PBEsol on HSE06 geometries run on c-BN, zinc replacing boron, charge 0, spin 1/2, about C3v symmetry, nucleus: Zn with 4 N at 1.80 to 1.86 Å, part of the defect, 1.86 Å from the atom with the most spin (remark: the isotropic part lacks core polarization) finished: isotropic ⁶⁷Zn hyperfine coupling a = -13.4 MHz, axial ⁶⁷Zn hyperfine coupling b (A∥ = a + 2b) = 13.9 MHz